First-principles data

Compound	Case	Functional	Remark	Result
aqueous complex formation ([Ca(H2O)9]^2+ + C6H4O2^2- = [Ca(C6H4O2)(H2O)6] + 3 H2O)	ligand, in any protonation state: catecholate	ωB97M-V/C-PCM//B3LYP-D4 with no outer waters	the same calculation in ωB97M-V/SMD missed its lab check	decadic logarithm of the complexation constant at 25 °C 24.1
complexation equilibrium [SnF5(H2O)]⁻(aq) + F⁻(aq) ⇌ [SnF6]²⁻(aq) + H2O	-	ωB97M-V/C-PCM//B3LYP-D4 with no outer waters	the same calculation in ωB97M-V/SMD missed its lab check	decadic logarithm of the complexation constant at 25 °C 18.1
reaction [Cr(H2O)6]³⁺ + C2H3O2⁻ ⇌ [Cr(C2H3O2)(H2O)5]²⁺ + H2O in aqueous solution	ligand, in any protonation state: acetate	ωB97M-V/C-PCM//B3LYP-D4 with no outer waters	the same calculation in ωB97M-V/SMD missed its lab check	decadic logarithm of the complexation constant at 25 °C 24.8
formation of [Fe(C6H5N3)(H2O)5]³⁺ from [Fe(H2O)6]³⁺ and C6H5N3 in water with loss of H2O	ligand, in any protonation state: benzotriazole	PBE0-D3(BJ)/SMD//B3LYP-D4 with no outer waters	the same calculation in ωB97M-V/SMD missed its lab check; the method's mean absolute error on like measurements is 8.8 log units	decadic logarithm of the complexation constant at 25 °C 1.4
reaction [V(H2O)6]³⁺ + F⁻ ⇌ [VF(H2O)5]²⁺ + H2O in aqueous solution	-	ωB97M-V/C-PCM//B3LYP-D4 with no outer waters	the same calculation in ωB97M-V/SMD missed its lab check	decadic logarithm of the complexation constant at 25 °C 31.7
the aqueous equilibrium [Co(H2O)6]³⁺ + C5H7O2⁻ ⇌ [Co(C5H7O2)(H2O)4]²⁺ + 2 H2O	ligand, in any protonation state: acetylacetonate	r2SCAN-D4/SMD//B3LYP-D4 with 12 explicit outer waters	the same calculation in ωB97M-V/SMD missed its lab check; the method's mean absolute error on like measurements is 1.9 log units; a ligand is largely a radical, so the oxidation state is only formal	decadic logarithm of the complexation constant at 25 °C 7.7
the aqueous equilibrium [CoF4(H2O)2]⁻ + F⁻ ⇌ [CoF5(H2O)]²⁻ + H2O	-	r2SCAN-D4/SMD//B3LYP-D4 with 12 explicit outer waters	the same calculation in ωB97M-V/SMD missed its lab check; the method's mean absolute error on like measurements is 1.9 log units; a species may have a lower form	decadic logarithm of the complexation constant at 25 °C -2.9
the aqueous equilibrium [LaF3(H2O)5] + F⁻ ⇌ [LaF4(H2O)3]⁻ + 2 H2O	-	ωB97M-V/SMD//B3LYP-D4 with no outer waters	this method missed its lab check; the method's mean absolute error on like measurements is 8.1 log units	decadic logarithm of the complexation constant at 25 °C 11.2; standard Gibbs energy of reaction (ΔrG°) at 25 °C -64.2 kJ mol⁻¹
[Au(H2O)2]+ + I- = [AuI(H2O)] + H2O (aqueous)	-	ωB97M-V/SMD//B3LYP-D4 with no outer waters	this method missed its lab check; the method's mean absolute error on like measurements is 8.1 log units	decadic logarithm of the complexation constant at 25 °C 19.1; standard Gibbs energy of reaction (ΔrG°) at 25 °C -108.9 kJ mol⁻¹
the aqueous equilibrium [Ru(H2O)6]²⁺ + C2H3N3 ⇌ [Ru(C2H3N3)(H2O)5]²⁺ + H2O	ligand, in any protonation state: 1,2,4-triazole	ωB97M-V/SMD//B3LYP-D4 with 12 explicit outer waters plus a DLPNO-CCSD(T) correction found without them	the same calculation in ωB97M-V/SMD missed its lab check; the method's mean absolute error on like measurements is 2.3 log units; a structure keeps a stray imaginary mode	decadic logarithm of the complexation constant at 25 °C 8.6
conversion of aqueous [Sn(H2O)5]²⁺ to [Sn(NO3)(H2O)3]⁺ with uptake of one NO3⁻ and loss of 2 H2O	ligand, in any protonation state: nitrate	ωB97M-V/C-PCM//B3LYP-D4 with no outer waters	the same calculation in ωB97M-V/SMD missed its lab check	decadic logarithm of the complexation constant at 25 °C 5.9
ligand substitution [Cu(H2O)6]²⁺ + C5H5N ⇄ [Cu(C5H5N)(H2O)4]²⁺ + 2 H2O in aqueous medium	ligand, in any protonation state: pyridine	r2SCAN-D4/SMD//B3LYP-D4 with no outer waters	the same calculation in ωB97M-V/SMD missed its lab check; the method's mean absolute error on like measurements is 8.8 log units	decadic logarithm of the complexation constant at 25 °C 5.5
ligand substitution [Bi(H2O)8]³⁺ + C5H7O2⁻ → [Bi(C5H7O2)(H2O)6]²⁺ + 2 H2O in water	ligand, in any protonation state: acetylacetonate	ωB97M-V/SMD//B3LYP-D4 with no outer waters	this method missed its lab check; the method's mean absolute error on like measurements is 8.1 log units	decadic logarithm of the complexation constant at 25 °C 18.5; standard Gibbs energy of reaction (ΔrG°) at 25 °C -105.5 kJ mol⁻¹
aqueous complexation reaction [Zn(H2O)6]2+ + C6H5N3 = [Zn(C6H5N3)(H2O)5]2+ + H2O	ligand, in any protonation state: benzotriazole	r2SCAN-D4/SMD//B3LYP-D4 with 12 explicit outer waters	the same calculation in ωB97M-V/SMD missed its lab check; the method's mean absolute error on like measurements is 1.9 log units	decadic logarithm of the complexation constant at 25 °C -0.6
the aqueous equilibrium [Ga(H2O)6]³⁺ + C7H3NO4²⁻ ⇌ [Ga(C7H3NO4)(H2O)3]⁺ + 3 H2O	ligand, in any protonation state: dipicolinate	r2SCAN-D4/SMD//B3LYP-D4 with 12 explicit outer waters	the same calculation in ωB97M-V/SMD missed its lab check; the method's mean absolute error on like measurements is 1.9 log units; a structure keeps a stray imaginary mode	decadic logarithm of the complexation constant at 25 °C 14.7
the aqueous equilibrium [Ni(H2O)6]²⁺ + C2H2N3⁻ ⇌ [Ni(C2H2N3)(H2O)5]⁺ + H2O	ligand, in any protonation state: 1,2,3-triazole	PBE0-D3(BJ)/SMD//B3LYP-D4 with no outer waters	the same calculation in ωB97M-V/SMD missed its lab check; the method's mean absolute error on like measurements is 8.8 log units	decadic logarithm of the complexation constant at 25 °C 11.8